[DD-RSH-CAM] orthorhombic ZnMgO2 (Pmc2_1, no. 26), P replacing Zn (P_Zn), ordered phase of the alloy (remark: this charge state isn't settled): distance between P and its nearest neighbor O in the +3 charge state = 1.54 angstrom, P off-site displacement, q = +3 = 0.05 angstrom, distance between P and its nearest neighbor O in the +2 charge state = 1.54 angstrom, P off-site displacement, q = +2 = 0.07 angstrom, distance between P and its nearest neighbor O in the +1 charge state = 1.62 angstrom, P off-site displacement, q = +1 = 0.13 angstrom